Calculated properties

compound, space group, system, theory, average outward displacement of the defect's nearest neighbors [Å], maximum host-atom displacement [Å]
Pb₇HgTe₈, Pmmm, "V_Pb⁰ (site 4 of 4), 32-atom cell", r²SCAN, -0.014, 0.191